First-principles data

(101) surface of α-cristobalite SiO<sub>2</sub> with 4.9 Q³ silanols/nm², band of the bend of OH bonded to Hf and Si (mixed with the Si-O stretch of O bonded to Hf and Si; 2 modes per cell) at the reacting site after the step O-HfBr3* + NH3 → O-HfBr2(NH2)* + HBr (earlier: HfBr4 binds at O-H and loses Br as HBr), cell area 1.6 nm² | rev-vdW-DF2 (remark: not checked against measurements; the product may have lower forms) | infrared band strength per cell for out-of-plane polarisation: 500 km/mol